- LaPt₉In₂ (R-3m, rhombohedral): DFT (r2SCAN) zz component of the La electric-field-gradient tensor in its principal axis system 12.6 ×10²¹ V/m², asymmetry parameter η of the La EFG tensor 0.00, magnitude of e²qQ/h at the La site 62.8 MHz, highest zero-field quadrupole resonance frequency of the La nuclei 13.5 MHz, zz component of the In electric-field-gradient tensor in its principal axis system -2.25 ×10²¹ V/m², asymmetry parameter η of the In EFG tensor 0.00
- AmIBr (Pnma, orthorhombic): r2SCAN+rVV10 zz component of the I electric-field-gradient tensor in its principal axis system -8.61 ×10²¹ V/m², asymmetry parameter η of the I EFG tensor 0.02, magnitude of e²qQ/h at the I site 143 MHz, highest zero-field quadrupole resonance frequency of the I nuclei 43.0 MHz, zz component of the Br electric-field-gradient tensor in its principal axis system 5.71 ×10²¹ V/m², asymmetry parameter η of the Br EFG tensor 0.22
- Sr₂MgPt₄Zn₃ (P-4m2, tetragonal): DFT (r2SCAN) zz component of the Sr electric-field-gradient tensor in its principal axis system 0.76 ×10²¹ V/m², asymmetry parameter η of the Sr EFG tensor 0.12, magnitude of e²qQ/h at the Sr site 5.60 MHz, highest zero-field quadrupole resonance frequency of the Sr nuclei 0.932 MHz, zz component of the Mg electric-field-gradient tensor in its principal axis system 0.45 ×10²¹ V/m², asymmetry parameter η of the Mg EFG tensor 0.00
- perovskite cesium calcium hydride (Pm-3m, cubic): DFT (r2SCAN) zz component of the Cs electric-field-gradient tensor in its principal axis system 0.00 ×10²¹ V/m², zz component of the Ca electric-field-gradient tensor in its principal axis system 0.00 ×10²¹ V/m², zz component of the H electric-field-gradient tensor in its principal axis system 0.36 ×10²¹ V/m², asymmetry parameter η of the H EFG tensor 0.00, magnitude of e²qQ/h at the H site 0.025 MHz, highest zero-field quadrupole resonance frequency of the H nuclei 0.019 MHz
- Y₂MgRu₂ (Immm, orthorhombic): DFT (r2SCAN) zz component of the Ru electric-field-gradient tensor in its principal axis system 2.52 ×10²¹ V/m², asymmetry parameter η of the Ru EFG tensor 0.52, magnitude of e²qQ/h at the Ru site 28.0 MHz, highest zero-field quadrupole resonance frequency of the Ru nuclei 8.02 MHz
- KPbBeBr5 (C2/c): r2SCAN+rVV10 zz component of the K electric-field-gradient tensor in its principal axis system -1.96 ×10²¹ V/m², asymmetry parameter η of the K EFG tensor 0.93, magnitude of e²qQ/h at the K site 2.85 MHz, highest zero-field quadrupole resonance frequency of the K nuclei 1.62 MHz, zz component of the Pb electric-field-gradient tensor in its principal axis system -21.8 ×10²¹ V/m², asymmetry parameter η of the Pb EFG tensor 0.37
- strontium lanthanum gallate (I4mm, tetragonal): DFT (r2SCAN) zz component of the Sr electric-field-gradient tensor in its principal axis system -4.99 ×10²¹ V/m², asymmetry parameter η of the Sr EFG tensor 0.00, magnitude of e²qQ/h at the Sr site 36.8 MHz, highest zero-field quadrupole resonance frequency of the Sr nuclei 6.14 MHz, zz component of the La electric-field-gradient tensor in its principal axis system -12.0 ×10²¹ V/m², asymmetry parameter η of the La EFG tensor 0.00
- Nb₂MnFe₃ (P6₃/mmc, hexagonal): DFT (r2SCAN) zz component of the Nb electric-field-gradient tensor in its principal axis system 1.09 ×10²¹ V/m², asymmetry parameter η of the Nb EFG tensor 0.00, magnitude of e²qQ/h at the Nb site 8.44 MHz, highest zero-field quadrupole resonance frequency of the Nb nuclei 1.41 MHz, zz component of the Mn electric-field-gradient tensor in its principal axis system -1.66 ×10²¹ V/m², asymmetry parameter η of the Mn EFG tensor 0.00
- W₈Mo (I4/mmm, tetragonal): DFT (r2SCAN) zz component of the Mo electric-field-gradient tensor in its principal axis system -0.53 ×10²¹ V/m², asymmetry parameter η of the Mo EFG tensor 0.00, magnitude of e²qQ/h at the Mo site 0.284 MHz, highest zero-field quadrupole resonance frequency of the Mo nuclei 0.085 MHz
- MgPd₄Ag (C2/m, monoclinic): DFT (r2SCAN) zz component of the Mg electric-field-gradient tensor in its principal axis system 0.71 ×10²¹ V/m², asymmetry parameter η of the Mg EFG tensor 0.48, magnitude of e²qQ/h at the Mg site 3.44 MHz, highest zero-field quadrupole resonance frequency of the Mg nuclei 0.990 MHz, zz component of the Ag electric-field-gradient tensor in its principal axis system 7.31 ×10²¹ V/m², asymmetry parameter η of the Ag EFG tensor 0.21
- C₂₂H₃₆MnN₆O₁₂ (P-1, triclinic): r2SCAN+rVV10 zz component of the Mn electric-field-gradient tensor in its principal axis system 5.41 ×10²¹ V/m², asymmetry parameter η of the Mn EFG tensor 0.85, magnitude of e²qQ/h at the Mn site 43.2 MHz, highest zero-field quadrupole resonance frequency of the Mn nuclei 11.7 MHz
- NiAuSn₂ (P-3m1, trigonal): DFT (r2SCAN) zz component of the Ni electric-field-gradient tensor in its principal axis system -1.78 ×10²¹ V/m², asymmetry parameter η of the Ni EFG tensor 0.00, magnitude of e²qQ/h at the Ni site 6.97 MHz, highest zero-field quadrupole resonance frequency of the Ni nuclei 3.49 MHz, zz component of the Sn electric-field-gradient tensor in its principal axis system 8.16 ×10²¹ V/m², asymmetry parameter η of the Sn EFG tensor 0.00
- C₁₈H₁₀FeN₄ (P-1, triclinic): r2SCAN+rVV10 zz component of the Fe electric-field-gradient tensor in its principal axis system 9.39 ×10²¹ V/m², asymmetry parameter η of the Fe EFG tensor 0.54
- MgSnP₂O₇ (P-1, triclinic): DFT (r2SCAN) zz component of the Mg electric-field-gradient tensor in its principal axis system -2.91 ×10²¹ V/m², asymmetry parameter η of the Mg EFG tensor 0.27, magnitude of e²qQ/h at the Mg site 14.0 MHz, highest zero-field quadrupole resonance frequency of the Mg nuclei 4.15 MHz, zz component of the Sn electric-field-gradient tensor in its principal axis system 12.8 ×10²¹ V/m², asymmetry parameter η of the Sn EFG tensor 0.95
- Y₃Ni₇Pd₂ (R-3m, rhombohedral): DFT (r2SCAN) zz component of the Pd electric-field-gradient tensor in its principal axis system -6.00 ×10²¹ V/m², asymmetry parameter η of the Pd EFG tensor 0.00, magnitude of e²qQ/h at the Pd site 95.8 MHz, highest zero-field quadrupole resonance frequency of the Pd nuclei 28.7 MHz
- Sr₂CdAsP (Cmc2₁, orthorhombic): r2SCAN+rVV10 zz component of the P electric-field-gradient tensor in its principal axis system -5.11 ×10²¹ V/m², asymmetry parameter η of the P EFG tensor 0.60
- NaTi₂I₆ (C2, monoclinic): r2SCAN+U+rVV10 zz component of the Na electric-field-gradient tensor in its principal axis system -0.173 ×10²¹ V/m², asymmetry parameter η of the Na EFG tensor 0.04, magnitude of e²qQ/h at the Na site 0.436 MHz, highest zero-field quadrupole resonance frequency of the Na nuclei 0.218 MHz
- TiNbO₄ (Cmmm, orthorhombic): r2SCAN+U zz component of the Ti electric-field-gradient tensor in its principal axis system 1.97 ×10²¹ V/m², asymmetry parameter η of the Ti EFG tensor 0.67, magnitude of e²qQ/h at the Ti site 11.8 MHz, highest zero-field quadrupole resonance frequency of the Ti nuclei 2.40 MHz, zz component of the Nb electric-field-gradient tensor in its principal axis system 1.61 ×10²¹ V/m², asymmetry parameter η of the Nb EFG tensor 0.68
- CaYZn3 (Cmcm): DFT (r2SCAN) zz component of the Ca electric-field-gradient tensor in its principal axis system -0.39 ×10²¹ V/m², asymmetry parameter η of the Ca EFG tensor 0.83, magnitude of e²qQ/h at the Ca site 0.387 MHz, highest zero-field quadrupole resonance frequency of the Ca nuclei 0.077 MHz, zz component of the Y electric-field-gradient tensor in its principal axis system -3.92 ×10²¹ V/m², asymmetry parameter η of the Y EFG tensor 0.29
- LaSc2Mg3 (P4/mmm): DFT (r2SCAN) zz component of the La electric-field-gradient tensor in its principal axis system -14.2 ×10²¹ V/m², asymmetry parameter η of the La EFG tensor 0.00, magnitude of e²qQ/h at the La site 70.9 MHz, highest zero-field quadrupole resonance frequency of the La nuclei 15.2 MHz, zz component of the Sc electric-field-gradient tensor in its principal axis system 0.71 ×10²¹ V/m², asymmetry parameter η of the Sc EFG tensor 0.00
- ScMg₂Zr₄ (Cmmm, orthorhombic): DFT (r2SCAN) zz component of the Sc electric-field-gradient tensor in its principal axis system -1.63 ×10²¹ V/m², asymmetry parameter η of the Sc EFG tensor 0.15, magnitude of e²qQ/h at the Sc site 8.69 MHz, highest zero-field quadrupole resonance frequency of the Sc nuclei 1.86 MHz, zz component of the Mg electric-field-gradient tensor in its principal axis system -0.87 ×10²¹ V/m², asymmetry parameter η of the Mg EFG tensor 0.97
- Sr₂RuGa₆ (P-3m1, trigonal): DFT (r2SCAN) zz component of the Sr electric-field-gradient tensor in its principal axis system 2.58 ×10²¹ V/m², asymmetry parameter η of the Sr EFG tensor 0.00, magnitude of e²qQ/h at the Sr site 19.0 MHz, highest zero-field quadrupole resonance frequency of the Sr nuclei 3.17 MHz, zz component of the Ru electric-field-gradient tensor in its principal axis system -0.62 ×10²¹ V/m², asymmetry parameter η of the Ru EFG tensor 0.00
- La₂MgRh₃P₄ (P-4m2, tetragonal): DFT (r2SCAN) zz component of the La electric-field-gradient tensor in its principal axis system 1.55 ×10²¹ V/m², asymmetry parameter η of the La EFG tensor 0.77, magnitude of e²qQ/h at the La site 7.73 MHz, highest zero-field quadrupole resonance frequency of the La nuclei 1.55 MHz, zz component of the Mg electric-field-gradient tensor in its principal axis system 0.15 ×10²¹ V/m², asymmetry parameter η of the Mg EFG tensor 0.00
- YCu₃Al₂ (P6/mmm, hexagonal): DFT (r2SCAN) zz component of the Al electric-field-gradient tensor in its principal axis system -2.07 ×10²¹ V/m², asymmetry parameter η of the Al EFG tensor 0.00, magnitude of e²qQ/h at the Al site 7.32 MHz, highest zero-field quadrupole resonance frequency of the Al nuclei 2.20 MHz